[DFT-HSE06] beta-Si3N4, defect pair of a vacant N site and a substitutional B impurity at the Si site, charge -1, spin 1/2, on the N site with 3 Si at a mean 1.73 Å, about Cs symmetry, nucleus: Si with 3 N at 1.81 to 1.83 Å, with the most spin, mean of 2 alike (remark: this charge is never the stable one; the isotropic part lacks core polarization): eigenvalue of A(²⁹Si) closest to zero = -937 MHz, middle principal silicon-29 HFC value by magnitude = -945 MHz, ²⁹Si HF tensor principal value A_ii (largest in magnitude) = -1028 MHz
[DFT-HSE06] Si, Re at an interstitial site, charge 0, spin 1/2, about D2 symmetry, nucleus: Si with 4 Si at 2.35 to 2.39 Å and 1 Re at 2.72 Å, 2.72 Å from the atom with the most spin, mean of 2 alike, the higher in isotropic coupling's size of 2 such (remark: sensitive to the k-mesh; rough, as it's sensitive to the k-mesh; the isotropic part lacks core polarization): eigenvalue of A(²⁹Si) closest to zero = 19.8 MHz, middle principal silicon-29 HFC value by magnitude = 22.3 MHz, ²⁹Si HF tensor principal value A_ii (largest in magnitude) = 23.0 MHz
[DFT-HSE06] 4H-SiC (space group No. 186), defect pair of F at an interstitial site and a C interstitial, 4H polytype, charge -2, spin 1/2, about Cs symmetry, nucleus: Si with 4 C at 1.80 to 1.93 Å and 1 F at 1.91 Å, 1.8 Å from the atom with the most spin, mean of 2 alike (remark: the isotropic part lacks core polarization): eigenvalue of A(²⁹Si) closest to zero = -24.7 MHz, middle principal silicon-29 HFC value by magnitude = -26.3 MHz, ²⁹Si HF tensor principal value A_ii (largest in magnitude) = -36.7 MHz
[DFT-HSE06] zinc-blende Si0.5Ge0.5, defect pair of a vacant Si site and a substitutional P impurity at the Si site, an ordered alloy, charge 0, spin 1/2, about C1 symmetry, nucleus: Si with 4 Ge at 2.40 to 2.41 Å, 2.4 Å from the atom with the most spin (remark: the ground state is unsure; the isotropic part lacks core polarization): eigenvalue of A(²⁹Si) closest to zero = -3.22 MHz, middle principal silicon-29 HFC value by magnitude = -5.40 MHz, ²⁹Si HF tensor principal value A_ii (largest in magnitude) = -17.8 MHz